[r²SCAN] Bi2MgHfO6 (space group R3): powder SHG coefficient = 8.71 pm/V, largest nonlinear optical coefficient d with fundamental and second harmonic polarised in the same direction = 12.0 pm/V, Miller's ratio = 0.121 pm/V
[HSE06+SOC] silver fluorophosphate (space group C2/c, no. 15), valence-band holes (remark: The holes are so heavy that they may hop rather than move in bands, which the calculation assumes): S (600 K, doping 1e+18 cm⁻³) = 788 μV/K, S (600 K, doping 1e+19 cm⁻³) = 590 μV/K, S (600 K, doping 1e+20 cm⁻³) = 391 μV/K, S (600 K, doping 1e+21 cm⁻³) = 188 μV/K
[HSE06+SOC] Ca2Mg2CuP3 (space group P6_3/mmc, no. 194), n-type carriers: S (600 K, doping 1e+18 cm⁻³) = -582 μV/K, S (600 K, doping 1e+19 cm⁻³) = -385 μV/K, S (600 K, doping 1e+20 cm⁻³) = -196 μV/K, S (600 K, doping 1e+21 cm⁻³) = -69 μV/K
[r²SCAN] rubidium dysprosium double sulfate (space group Pnna, no. 52), T = 300 K: κL along a in a single 100 nm grain = 1.7 W m-1 K-1, b-axis lattice thermal conductivity of a single 100 nm grain = 0.55 W m-1 K-1, κL ∥ c (within one 100 nm grain) = 2.2 W m-1 K-1
[r²SCAN] Y6BiO12 (space group R-3) (remark: In frozen waves, with the same functional and other k-points, the mode nearest to the one at 115 cm⁻¹ lies at 126, so that frequency is doubtful): dν/dP of the highest-wavenumber mode = 6.2 cm-1/GPa, Gruneisen parameter of the highest phonon mode = 1.49, lowest mode Grüneisen constant from 50 cm-1 upwards = 0.9, bulk modulus (K) = 153 GPa
[r²SCAN] Ca5In2P6 (space group Pbam, no. 55): u_rms(P) along a at 298 K = 0.092 angstrom, rms displacement of P along the b axis at 298 K = 0.091 angstrom, rms displacement of P along c at 298 K = 0.094 angstrom
[r²SCAN] NaTlF4 (space group P3_121, no. 152) (remark: signs depend on the cell's orientation): d11 = -0.7 pC/N, d14 = -0.5 pC/N
[r²SCAN] BaZnCr2O8 (space group R-3, no. 148): largest phonon frequency in the Brillouin zone = 992 cm⁻¹, frequency of the highest longitudinal optical (LO) mode at the Γ point = 988 cm⁻¹, phonon band center = 389 cm⁻¹, Debye temperature from the mean phonon frequency = 746 K, largest phonon DOS gap = 427 cm⁻¹, ZPVE = 72.3 meV atom⁻¹
[r2SCAN+SOC] SrBi2O4 (space group C2/m), electrons: S (900 K, doping 1e+18 cm⁻³) = -653 μV/K, S (900 K, doping 1e+19 cm⁻³) = -455 μV/K, S (900 K, doping 1e+20 cm⁻³) = -259 μV/K, S (900 K, doping 1e+21 cm⁻³) = -94 μV/K
[HSE06+SOC] γ-silver(I) iodide, valence-band holes: S (300 K, doping 1e+18 cm⁻³) = 505 μV/K, S (300 K, doping 1e+19 cm⁻³) = 309 μV/K, S (300 K, doping 1e+20 cm⁻³) = 132 μV/K, S (300 K, doping 1e+21 cm⁻³) = 36 μV/K
[r2SCAN+rVV10] K2MgSnTe4 (space group I-42m, no. 121): largest phonon frequency in the Brillouin zone = 274 cm⁻¹, frequency of the highest longitudinal optical (LO) mode at the Γ point = 274 cm⁻¹, phonon band center = 113 cm⁻¹, Debye temperature from the mean phonon frequency = 216 K, largest phonon DOS gap = 33 cm⁻¹, ZPVE = 20.9 meV atom⁻¹
[r²SCAN] LaCuMgS3 (space group P21/m): average vibrational frequency of the lanthanum atoms = 111 cm⁻¹, average vibrational frequency of the copper atoms = 123 cm⁻¹, average vibrational frequency of the magnesium atoms = 211 cm⁻¹, average vibrational frequency of the sulfur atoms = 226 cm⁻¹
[r²SCAN] AgCu2F6 (space group C2/m, no. 12): net magnetization = 0.33 μB/atom
[r2SCAN+SOC] ScPt2Si (space group Cmcm) (remark: The undoped crystal's own electrons and holes change the coefficient by 10 μV/K or more up to 10²¹ per cm³ at 300 K, up to 10²¹ at 600 K and up to 10²¹ at 900 K, and the second set's often at heavier doping and lower temperature too. Those values hang on the overlap, and on giving electrons and holes the same relaxation time): Seebeck coefficient S of the undoped material at 300 K = 4 μV/K, Seebeck coefficient S of the undoped material at 600 K = 6 μV/K, Seebeck coefficient S of the undoped material at 900 K = 7 μV/K
[r2SCAN+U] AgCr3O8 (space group C2/m, no. 12), T = 600 K: median phonon group velocity (heat-carrying modes, κ_max direction) = 2.0 km s⁻¹, median τ of heat-carrying phonons along the κ_max direction = 0.72 ps
[r2SCAN+SOC] half-Heusler TiPdSn, n-type carriers (remark: The undoped crystal's own electrons and holes change the coefficient by 10 μV/K or more up to 10¹⁹ per cm³ at 600 K and up to 10²⁰ at 900 K, and the second set's often at heavier doping and lower temperature too. Those values hang on the gap, and on giving electrons and holes the same relaxation time. HSE06 gives these bands a gap of 0.71 eV): S (600 K, doping 1e+18 cm⁻³) = -200 μV/K, S (600 K, doping 1e+19 cm⁻³) = -458 μV/K, S (600 K, doping 1e+20 cm⁻³) = -300 μV/K, S (600 K, doping 1e+21 cm⁻³) = -131 μV/K